{"compound": "low-cristobalite SiO2(101) (single-silanol coverage: 4.9 nm⁻²)", "system": "band of the O-C stretch of CH3 bonded to O (one mode per cell) at the reacting site after the step O-H* + SiMe3(OMe) → O-SiMe2(OMe)* + CH4, cell area 1.6 nm²", "method": "DFT-PBEsol", "remark": "the product may have lower forms", "average interatomic distance in the bonds that stretch [Å]": 1.435}